Task: estimate the r2SCAN result for the (11-20) surface of BaCa2I6 (P-31m).
Answer: specific surface energy 0.21 J m-2

Task: estimate the r2SCAN result for Fe53Rh (R32).
Answer: formation energy 0.14 eV/atom

Task: estimate the the study of doping limits (r2SCAN+rVV10, against HSE06's band edges) result for Mg2In2Te5 (No. 164).
Answer: n-type doping limit below the CBM 0.23 eV, p-type doping limit above the VBM 0.45 eV and lower of the n-type and p-type doping limits 0.23 eV

Q: What does r2SCAN+rVV10 give for Ti4AlGe7 (No. 119)?
A: The crystallographic density Dx is 6.38 g cm⁻³, the signed distance to the hull of all other phases (positive above) is -2 meV atom⁻¹, the atomisation energy per atom is 4.80 eV/atom and the density of states at the Fermi level is 0.22 per eV per atom.

Task: estimate the r2SCAN+rVV10 result for the (101) surface of Zn2SnSiP4 (I-4) (remark: may be polar).
Answer: specific surface energy 1.20 J m-2

Q: What does r2SCAN give for the (20-21) surface plane of Ti2Ni3Zn (No. 194)?
A: The specific surface energy is 2.17 J m-2.

Task: estimate the r2SCAN+D4 result for PtTe2 (No. 166) (NM calculation).
Answer: formation energy -0.41 eV/atom
Measurements on PtTe2 (P-3m1) find a formation enthalpy of -14 kcal/mol (298 K).

Task: estimate the r2SCANh result for Y17Bi6SbO36 (No. 1).
Answer: volume 15.5 A^3/atom

Q: What does r2SCAN+rVV10 give for the (001) surface plane of CsAlSe2 (No. 15)?
A: The ionization potential is 4.91 eV.

Task: estimate the r2SCAN result for Pt2HfSi (No. 63).
Answer: K0 223 GPa

Q: What does r2SCAN give for the (103) surface of Co3Al2Si (P4/mmm) (remark: on (103), O next to Al and Co, H to Co)?
A: The EFS(H2O dissociation, adjacent fragments, r²SCAN) is -1.53 eV.

Q: What does r2SCAN+rVV10 give for SrCaNi (No. 11)?
A: The K0 is 20 GPa.